Simulation summary

When tris(acetylacetonato)ruthenium adsorbed on a full inhibitor layer of bis(dimethylamino)dimethylsilane (bound by SiMe2(NMe2)2 + H* → SiC4H12N* + C2H7N; 2.1 per nm²) on amorphous SiO2 with 4.1 OH/nm² (A = 1.45 nm² per cell) is calculated with r2SCAN+rVV10 (remark: crowded by its periodic images; one patch of a glass that a learned potential made; the slab has a lower form), the shortest distance from the molecule's O to an inhibitor's H is 2.24 angstrom, the precursor Ru height above the top non-hydrogen atom of the undisturbed layer is 2.8 angstrom and the net Bader charge of the adsorbed molecule is -0.01 e.
When RuO4 adsorbed on a full inhibitor layer of 2,2,6,6-tetramethyl-3,5-heptanedione (enol) (bound by Hthd → C11H19O2* + ½ H2; 1.9 per nm²) on clean Ru(0001) (A = 1.57 nm² per cell) is calculated with r2SCAN+rVV10 (remark: the adsorbed precursor is ionized, so this holds only at about one per cell), the shortest distance from the molecule's O to an inhibitor's H is 2.41 angstrom, the precursor Ru height above the top non-hydrogen atom of the undisturbed layer is 1.4 angstrom and the net Bader charge of the adsorbed molecule is -0.55 e.
When Mo(CO)6 adsorbed on a full inhibitor layer of pyrrole (bound by pyrrole → C4H4N* + ½ H2; 4.6 per nm²) on clean Mo(110) (A = 1.54 nm² per cell) is calculated with r2SCAN+rVV10, the shortest distance from the molecule's O to an inhibitor's H is 2.42 angstrom, the precursor Mo height above the top non-hydrogen atom of the undisturbed layer is 2.2 angstrom and the net Bader charge of the adsorbed molecule is -0.04 e.
When MoO2Cl2 adsorbed on a full inhibitor layer of aniline (bound by aniline → C6H6N* + ½ H2; 4.5 per nm²) on pristine TiN(100) (A = 1.78 nm² per cell) is calculated with r2SCAN+rVV10 (remark: it binds more strongly between the inhibitors; its electronic state is in doubt), the shortest distance from the molecule's O to an inhibitor's H is 2.52 angstrom, the precursor Mo height above the top non-hydrogen atom of the undisturbed layer is 3.2 angstrom and the net Bader charge of the adsorbed molecule is -0.28 e.
When Mo(CO)6 adsorbed on a full inhibitor layer of butylphosphonic acid (bound by BuPO3H2 → PC4H10O3* + ½ H2; 5.4 per nm²) on bare W(110) (1.48 nm² cell) is calculated with r2SCAN+rVV10, the shortest distance from the molecule's O to an inhibitor's H is 2.56 angstrom, the precursor Mo height above the top non-hydrogen atom of the undisturbed layer is 2.1 angstrom and the net Bader charge of the adsorbed molecule is -0.16 e.
When W(CO)6 adsorbed on a full inhibitor layer of aniline (bound by aniline + OH* → C6H6N* + H2O; 4.5 per nm²), less one molecule per cell, on amorphous Al2O3 with 7.2 OH/nm² (A = 1.11 nm² per cell) is calculated with r2SCAN+rVV10 (remark: one patch of a glass that a learned potential made; the slab has a lower form), the shortest distance from the molecule's O to an inhibitor's H is 2.45 angstrom, the precursor W height above the top non-hydrogen atom of the undisturbed layer is 2.5 angstrom and the net Bader charge of the adsorbed molecule is -0.03 e.